Computed values

| Formula | Space group | System | Theory | Result |
|---|---|---|---|---|
| PtNiAl3 | P3m1 | Fe substituting for Pt, 1 in 6 | PBEsol | near-Fermi-level density of states (DOS, window half-width ≈ 0.4 eV) 0.317 states/eV per atom |
| intermetallic FeAl5(001) surface | No. 51 | film 20.8 angstroms in thickness | PBEsol | γ_surf 1.43 J m⁻² |
| Nb2BGe | No. 194 | - | PBEsol | near-Fermi-level density of states (DOS, window half-width ≈ 0.4 eV) 0.442 states/eV per atom |
| Ag3NO3Se | No. 161 | Bi_{Se}, substituted fraction x = 1/4 | r2SCAN+rVV10 | substitution energy 1.32 eV |